PBEsol predicts that orthorhombic Ga5AlN6 [Cmmm] ((001) in-plane biaxial strain of -1%) has an energy relative to the unstrained cell of 2.303 meV/atom and a mean in-plane stress, positive in tension of -4.095 GPa. MACE-MPA-0 (machine-learned potential) predicts that tetragonal Co3CuAl2 [P4mm] ((001) biaxial strain, ε∥ = +3%, ε⊥ = 0) has an energy relative to the unstrained cell of 19.16 meV/atom and a mean in-plane stress, positive in tension of 8.183 GPa. PBEsol predicts that hexagonal calcium monosulfide [P6_3/mmc] (ε = +1% along [11-20], all other strain components zero) has an energy relative to the unstrained cell of 0.734 meV/atom and a uniaxial stress, positive in tension of 1.048 GPa. PET-OMat-S (machine-learned potential) predicts that zinc-blende gallium mononitride [F-43m] ((110) biaxial strain, ε∥ = +3%, ε⊥ = 0) has an energy relative to the unstrained cell of 25.57 meV/atom and a mean in-plane stress, positive in tension of 10.85 GPa.